Simulation summary

GGA-PBE run on tetragonal SrCdBiF (P4/nmm, no. 129), keeping the SrCdSbF lattice finished: calculated electronic band gap = 0.63 eV
GW (G0W0 from PBE) run on B2 KBr finished: calculated electronic band gap = 6.50 eV; vs measured: KBr (phase not stated): band gap 7.4 eV (single crystal, direct)
r²SCAN run on orthorhombic Cd2SbNbAs4 (Pmm2, no. 25) finished: calculated electronic band gap = 0.00 eV
HSE run on orthorhombic AlTaO4 (Cmmm, no. 65), at 6 GPa finished: calculated electronic band gap = 3.42 eV